DFT results

Compound, Symmetry, System, Functional, Remark, Result
m-hafnium oxide, -, "hafnium-site cadmium, M_tot = 1 μ_B at q = -1, M_tot = 0 μ_B at q = -2", HSE06 + one-dimensional multiphonon theory, "one charge is never the lowest (negative U); the carrier changes its orbital on the way; the host also self-traps holes; from an extrapolated curve; other routes probably dominate; such values missed their lab check badly, and real capture can be far faster", direct multiphonon capture cross-section at 300 K (hole capture at charge -2) 2.6e-15 cm²; direct multiphonon capture cross-section at 150 K (hole capture at charge -2) 5.3e-15 cm²; direct multiphonon capture cross-section at 450 K (hole capture at charge -2) 1.6e-15 cm²; direct multiphonon capture coefficient at 300 K (hole capture at charge -2) 1.7e-08 cm³/s; activation energy of the capture cross-section near 300 K (hole capture at charge -2) -0.03 eV
beta-Si3N4, P63/m, "Rh on Si's site, net spin 1 μB at charge -2 and 0 μB at charge -3, in a metastable form at charge -2", HISS + one-dimensional multiphonon theory with HSE06 coupling, "one charge is never the lowest (negative U); the spin is unsure; a lower electronic state was found; the carrier changes its orbital on the way; one vibration describes it poorly; the repulsion is overstated; such values missed their lab check badly, and real capture can be far faster", direct multiphonon capture cross-section at 300 K (electron capture at charge -2) 1.3e-18 cm²